Calculated properties

At the DFT-HSE06 level, interstitial O near the interface of HfO2/SiO2 on Si(001) (0.6 Å into the Si from interface 1, the upper (001) face of Si against SiO2, bonded to 2 Si at charge 0, bonded to 2 Si at charge -2) (remark: one site in one model; one charge is only metastable; its rebonding leaves an atom further out short of a bond; the defect moves or rebonds away from this site; not converged with the cell's size; its depth differs with its charge; this method missed its lab check) shows a transition level above valence band of Si (0/-2) of 2.41 eV, a transition level below conduction band of Si (0/-2) of -1.28 eV, a transition level above valence band of amorphous SiO2 (0/-2) of 6.26 eV, a transition level below conduction band of amorphous SiO2 (0/-2) of 1.21 eV, a transition level above valence band of amorphous HfO2 (0/-2) of 5.60 eV and a transition level below conduction band of amorphous HfO2 (0/-2) of -0.05 eV. At the HISS level, a Si vacancy near the interface of SiO2 on Si(111) (4.7 Å into the Si from interface 2, at a site bonded to 4 Si) (remark: one site in one model; the same calculation in HSE06 missed its lab check) shows a transition level above valence band of Si (+1/0) of 0.19 eV and a transition level above valence band of Si (0/-1) of 1.02 eV. According to TASK, an O vacancy near the interface of ZrO$_{2}$/SiO$_{2}$ on the (001) surface of Si (3.7 Å into amorphous ZrO$_{2}$ from interface 3 (the second SiO$_{2}$/ZrO$_{2}$ interface), site bonded to 3 Zr) (remark: one site in one model; a metastable level in HSE06; the same calculation in HSE06 missed its lab check) has a transition level above valence band of Si (+1/0) of 0.43 eV. According to DFT-HSE06, a Si vacancy defect near the (111) Si/Si$_{3}$N$_{4}$ interface (0.7 Å inside Si, measured from interface 1, 1 N + 3 Si bonded) (remark: one site in one model; a nearby site is lower; a lower state of another sort isn't counted; the defect moves or rebonds away from this site; includes a wider rearrangement of the stack; this method missed its lab check) has a transition level above valence band of Si (+1/0) of 0.50 eV, a transition level below conduction band of Si (+1/0) of 0.63 eV, a transition level above valence band of amorphous Si3N4 (+1/0) of 1.99 eV and a transition level below conduction band of amorphous Si3N4 (+1/0) of 2.46 eV. According to TASK, O_i in the interfacial region of Si$_{4}$O$_{5}$N$_{2}$ on Si(001) (site in a-Si$_{4}$O$_{5}$N$_{2}$ at 0.1 Å from interface no. 1, coordinated by 2 Si in the 0 state and by 2 Si in the -2 state) (remark: one site in one model; a metastable level in HSE06; its rebonding leaves an atom further out short of a bond; the same calculation in HSE06 missed its lab check) has a transition level above valence band of Si (-1/-2) of 0.52 eV. At the DFT-HSE06 level, interstitial H near the interface of Si2N2O on Si(001) (0.1 Å into the amorphous Si2N2O from interface 2, bonded to 1 N at charge +1, bonded to 1 Si at charge -1) (remark: one site in one model; a metastable level; its depth differs with its charge; this method missed its lab check) shows a transition level above valence band of Si (0/-1) of 0.47 eV, a transition level below conduction band of Si (0/-1) of 0.65 eV, a transition level above valence band of amorphous Si2N2O (0/-1) of 2.25 eV and a transition level below conduction band of amorphous Si2N2O (0/-1) of 2.76 eV. According to HISS, H_i in the interfacial region of Al$_{2}$O$_{3}$ on Si(001) (0.5 Å into the amorphous Al2O3 from interface 1, the upper (001) face of Si against Al2O3, bonded to 1 O at charge +1, bonded to 1 Al at charge -1) (remark: one site in one model; a metastable level in HSE06; its rebonding leaves an atom further out short of a bond; its depth differs with its charge; the same calculation in HSE06 missed its lab check) has a transition level above valence band of Si (+1/0) of 1.31 eV. At the HISS level, H_i in the interfacial region of HfO$_{2}$ on Si(001) (interface 2, a-HfO$_{2}$ on the lower Si(001) face, 0.6 Å into the HfO$_{2}$, charge +1: bonded to 1 O, charge -1: bonded to 1 Si) (remark: one site in one model; a metastable level in HSE06; the same calculation in HSE06 missed its lab check) shows a transition level above valence band of Si (0/-1) of 0.06 eV.